Compound, Space group, Functional, net spin moment [μB per atom]
K3Ba3AsP2, P-62m, r2SCAN meta-GGA, 0.0
TiSeS, P-3m1, r2SCAN+rVV10, 0.0